Formula; Case; Theory; Remark; Defect transition level above the valence band of ZnO for charge 0 → +1, without lattice relaxation after the transition [eV]; Lattice relaxation energy following the vertical 0 → +1 transition [eV]; Configuration coordinate displacement ΔQ for the +1/0 transition [amu^½ Å]
interstitial H near the interface of amorphous Al2O3 on ZnO(11-20); 0.8 Å into ZnO from interface 1, bonded to 1 O in charge state +1 and to 2 Zn in charge state -1; HSE06; "one site in one model; one charge is only metastable; not converged with the cell's size; its depth differs with its charge; this method missed its lab check; includes rebonding"; 0.90; 4.23; 14.9